First-principles data

compound & symmetry & theory & remark & mixing energy relative to Zr$_2$CrPt and Zr$_2$CrIr in the P4/mmm structure [meV/atom] \\
\hline
Cr$_3$IrPt$_2$Zr$_6$ & Cmmm & BLYP & doubtful: it includes the strain energy of another functional's geometry & -0.487 \\